Computed values

When Al(Me-amd)I2 adsorbed on Al-terminated θ-CuAl2(001) (Me-amd: N,N'-dimethylacetamidinate) is calculated with rev-vdW-DF2, the longest C-N bond length within the adsorbate is 1.53 Å, the C-C bond length within the adsorbate is 1.52 Å and the longest Al-I bond length within the adsorbate is 2.84 Å.
We ran rev-vdW-DF2 on Ni(CH3CH(CH3)NC(CH3)NC(CH3)CH3)(iPr-amd) adsorbed on Ni-terminated δ-Ni2Si(100) (axes b < a < c) (iPr-amd: N,N'-diisopropylacetamidinate) (remark: some starts fell apart, so it may be short-lived) and found that its longest C-N bond length within the adsorbate is 1.52 Å.
We ran rev-vdW-DF2 on the Al/Co-terminated CoAl(110) slab with adsorbed Al(iPr-amd)(CH3) (iPr-amd: N,N'-diisopropylacetamidinate) (remark: some starts fell apart, so it may be short-lived) and found that its longest C-N bond length within the adsorbate is 1.49 Å.
When the adsorption system W(CH3NCH2)(N(CH3)2) on tungsten (110) is calculated with rev-vdW-DF2, the longest C-N bond length within the adsorbate is 1.48 Å.
We ran rev-vdW-DF2 on Ta((CH3)3CN)(CH3NCH2)(N(CH3)2)2 adsorbed on Al-terminated Al3Ta(110) and found that its longest C-N bond length within the adsorbate is 1.50 Å and its longest C-C bond length within the adsorbate is 1.55 Å.